Simulation summary

product complex of the gas-phase ligand exchange TiF4 + Al(N(CH3)2)3 → Ti(N(CH3)2)F3 + Al(N(CH3)2)2F, total electron spin 0 | r²SCAN-D4//ωB97X-D3(BJ) (remark: not checked against measurements) | enthalpy at 298 K relative to the separated reactants -212.1 kJ/mol